{"formula": "amorphous InGaZnO4 (cooled at 3 K/ps)", "case": "In atom (bonded to 5 O; 2.48 Å from the defect) at interstitial H (charge +1; as a hydroxyl; nearest metals Zn at 2.4 Å, Zn at 2.4 Å, In at 2.5 Å, Ga at 2.6 Å and Ga at 2.9 Å)", "xc": "DFT-r2SCAN", "remark": "such values missed their lab check, which had only other elements; a learned potential made the glass; includes a lasting rearrangement of the glass", "quadrupole coupling constant C_Q of ¹¹⁵In [MHz]": 230, "quadrupolar asymmetry parameter η_Q": 0.20}
{"formula": "MgCl2 in its bulk form", "sg": "R-3m", "case": "etch reaction MgCl2(s) + CO(g) → MgCl2(CO)(g)", "xc": "r2SCAN+rVV10", "overall ΔE per removed atom [eV]": 2.22}
{"formula": "complex of one oxygen vacancy and one added nitrogen atom near the boundary between an amorphous Al2O3 film and bixbyite-phase In2O3(001)", "case": "in bixbyite In2O3, 0.0 Å from interface 1", "xc": "DFT-r2SCAN", "remark": "one site in one model; the same calculation in HSE06 missed its lab check", "0/-1 thermodynamic transition level with respect to the VBM of bixbyite In2O3 [eV]": 1.23}
{"formula": "clean Ru(0001)", "case": "Cl atom (bonded to 3 Ru of the surface) of adsorbed atomic Cl, at a coverage of 0.99/nm²", "xc": "RPBE ΔSCF on r2SCAN+rVV10 geometries", "remark": "not checked against measurements", "BE(Cl 2p3/2) + Φ(adsorbate-free surface) − BE(Cl 2p3/2, Cl bonded to H in HCl gas) [eV]": -3.59}